Calculated properties

## MoRu6, thin (001)-oriented layer, thickness ≈ 12 Å, indexed as {210} in the underlying cubic cell, Ni substituted for the outermost Ru
HSE06 results
density of states within about 0.2 eV of the Fermi energy: 0.709 states/eV per atom